crystal & symmetry & method & result \\
\hline
monoclinic AgCuScCl$_6$ & C2/c, #15 & r2SCAN+U & mean Bader effective charge Q$_B$ of Ag 0.69 e; mean Bader effective charge Q$_B$ of Cu 1.02 e; mean Bader effective charge Q$_B$ of Sc 2.01 e; mean Bader effective charge Q$_B$ of Cl -0.62 e \\
tetragonal La$_5$Co$_2$Pd & I4/mcm, #140 & r2SCAN meta-GGA & mean Bader effective charge Q$_B$ of La 0.90 e; mean Bader effective charge Q$_B$ of Co -1.40 e; mean Bader effective charge Q$_B$ of Pd -1.71 e \\
monoclinic CaVO(AsO$_4$) & P2$_1$, #4 & r2SCAN meta-GGA & mean Bader effective charge Q$_B$ of Ca 1.66 e; mean Bader effective charge Q$_B$ of V 1.90 e; mean Bader effective charge Q$_B$ of As 2.81 e; mean Bader effective charge Q$_B$ of O -1.27 e \\
GdPd2Ge & Pnma & r2SCAN meta-GGA & mean Bader effective charge Q$_B$ of Gd 1.63 e; mean Bader effective charge Q$_B$ of Pd -0.73 e; mean Bader effective charge Q$_B$ of Ge -0.16 e \\
BaBi2As2 & R-3m & r2SCAN+rVV10 & mean Bader effective charge Q$_B$ of Ba 1.32 e; mean Bader effective charge Q$_B$ of Bi 0.29 e; mean Bader effective charge Q$_B$ of As -0.95 e \\
orthorhombic SrGdCuTe$_2$Se & Cmcm, #63 & r2SCAN+rVV10 & mean Bader effective charge Q$_B$ of Sr 1.50 e; mean Bader effective charge Q$_B$ of Gd 1.76 e; mean Bader effective charge Q$_B$ of Cu 0.22 e; mean Bader effective charge Q$_B$ of Te -1.13 e; mean Bader effective charge Q$_B$ of Se -1.21 e \\
tetragonal ordered Mg$_{0.4}$Cd$_{0.6}$Te$_{0.2}$S$_{0.8}$ & I$\bar{4}$m2, #119 & r2SCAN+rVV10 & mean Bader effective charge Q$_B$ of Mg 1.68 e; mean Bader effective charge Q$_B$ of Cd 0.82 e; mean Bader effective charge Q$_B$ of Te -0.62 e; mean Bader effective charge Q$_B$ of S -1.30 e \\
orthorhombic Yb$_3$B$_5$O$_{12}$ & Pmna, #53 & r2SCAN meta-GGA & mean Bader effective charge Q$_B$ of Yb 2.20 e; mean Bader effective charge Q$_B$ of B 2.43 e; mean Bader effective charge Q$_B$ of O -1.56 e \\
ZrCuZn & P-62m & r2SCAN meta-GGA & mean Bader effective charge Q$_B$ of Zr 1.55 e; mean Bader effective charge Q$_B$ of Cu -1.12 e; mean Bader effective charge Q$_B$ of Zn -0.42 e \\
orthorhombic Pu$_3$Co & Cmcm, #63 & r2SCAN meta-GGA & mean Bader effective charge Q$_B$ of Pu 0.38 e; mean Bader effective charge Q$_B$ of Co -1.15 e \\
Ca2IrC2 & P-3m1 & r2SCAN meta-GGA & mean Bader effective charge Q$_B$ of Ca 1.40 e; mean Bader effective charge Q$_B$ of Ir -1.03 e; mean Bader effective charge Q$_B$ of C -0.88 e \\
orthorhombic AgIn$_4$Sn & Fddd, #70 & r2SCAN meta-GGA & mean Bader effective charge Q$_B$ of Ag -0.27 e; mean Bader effective charge Q$_B$ of In 0.10 e; mean Bader effective charge Q$_B$ of Sn -0.11 e \\